- diamond cubic Si (Fd-3m), interstitial Y, charge +1, spin 1, about C3v symmetry, nucleus: Si with 4 Si at 2.31 to 2.55 Å and 1 Y at 2.57 Å, 2.57 Å from the atom with the most spin, mean of 3 alike: PBEsol on HSE06 geometries (remark: the ground state is unsure) local spin population from Voronoi analysis 0.044 electrons
- 4H-SiC (P63mc), Mg on Si's site next to a vacancy of Si, 4H polytype, charge +1, spin 3/2, on the quasi-cubic site of Si and the quasi-cubic site of Si, about C1 symmetry, nucleus: Si with 4 C at 1.83 to 1.90 Å, 1.83 Å from the atom with the most spin: PBEsol on HSE06 geometries (remark: a state with opposed spins is lower; the ground state is unsure) local spin population from Voronoi analysis 0.016 electrons